Compound; Symmetry; Theory; Remark; Result
RhAu3Zn7; Cmcm; r2SCAN meta-GGA; -; "Im ε_inter at ħω = 3 eV 9.8; Im ε_inter at ħω = 5 eV 5.3"
ordered Sr0.25Ca0.75Rh2; R3m; r2SCAN meta-GGA; metallic, and in good metals electrons carry most of the heat; "Pugh's ratio B/G 2.84; compressional wave velocity 4.92 km/s; shear sound velocity 2.41 km/s; Debye velocity 2.70 km/s; θ_Debye 307 K; minimum lattice thermal conductivity 0.79 W/(m K)"
Sr2Ir3Sn; R-3m; r2SCAN meta-GGA; -; "mean Bader charge on strontium atoms 1.32 e; mean Bader charge on iridium atoms -0.99 e; mean Bader charge on tin atoms 0.33 e"
HfTaV2Ge2; P4mm; r2SCAN meta-GGA; metallic, and in good metals electrons carry most of the heat; "carrier thermal conductivity at 300 K according to the Wiedemann–Franz law 29 W/(m K); Pugh's ratio B/G 2.37; compressional wave velocity 4.98 km/s; shear sound velocity 2.59 km/s; Debye velocity 2.90 km/s; θ_Debye 344 K; minimum lattice thermal conductivity 0.90 W/(m K)"
Fr2ZrTe3O12; R-3m; r2SCAN meta-GGA; -; "EFG Vzz (Fr) -3.83 ×10²¹ V/m²; electric field gradient asymmetry η at the francium nucleus 0.00; EFG Vzz (Zr) -7.16 ×10²¹ V/m²; electric field gradient asymmetry η at the zirconium nucleus 0.00; Zr quadrupolar coupling magnitude 30.5 MHz; position of the highest-frequency peak in the zirconium NQR spectrum 9.14 MHz"
Y6Au2C; P21/c; r2SCAN meta-GGA; -; "bare plasma frequency ωpl 1.58 eV; Fermi velocity vF (rms) 1.44 ×10⁵ m/s; ρ0 × λ 31.6 ×10⁻¹⁶ Ω m²; minimum plasma frequency 1.37 eV; maximum plasma frequency 1.75 eV; best-axis ρλ 25.5 ×10⁻¹⁶ Ω m²"
Ni2RuPdAl4; R-3m; r2SCAN meta-GGA; -; "stiffness matrix element C11 304 GPa; stiffness matrix element C12 142 GPa; stiffness matrix element C13 108 GPa; stiffness matrix element C33 317 GPa; stiffness matrix element C44 34.5 GPa; stiffness matrix element C14 -53.5 GPa"
La4SiSeS2; P2/m; r2SCAN+rVV10; -; "ratio of absorption cross-section to particle volume for a small sphere suspended in water at wavelengths of 400 to 700 nm 19 μm²/μm³; ratio of absorption cross-section to particle volume for a small sphere suspended in water at wavelengths of 700 to 1350 nm 17 μm²/μm³"
CrSnV3Te8; R3m; r2SCAN+rVV10; -; theoretical bandgap 0.00 eV
C14H8Mn2MoN12; P-1; r2SCAN+rVV10; -; "stiffness matrix element C45 1.4 GPa; stiffness matrix element C46 -1.6 GPa; stiffness matrix element C56 -0.8 GPa"
K3Ce2TmS6; C2/m; r2SCAN+rVV10; -; "electron effective mass in a direction tilted 12 degrees from the perpendicular to the ab plane 1.6 m0; effective mass of electrons in the plane perpendicular to that direction 2.1 m0"
RuPt2Al4; R-3m; r2SCAN meta-GGA; -; "DOS at EF with SOC 0.25 per eV per atom; atomization energy per atom with SOC 5.41 eV per atom"